First-principles data

crystal, symmetry, case, functional, remark, classical capture barrier from the configuration-coordinate curves (electron capture at charge 0) [eV], Marcus capture barrier (electron capture at charge 0) [eV]
ordered Hf0.5Zr0.5O2, Pc, "Ga–vacancy defect pair (Ga_Hf–V_O), O site, 2 Hf + 1 Zr neighbours at a mean 2.11 Å, net moment 1 μB at charge 0 and 0 μB at charge -1", r²SCAN, "one charge is never the lowest (negative U); one vibration describes it poorly; such barriers missed their lab check, and real ones can be far lower", 0.07, 0.02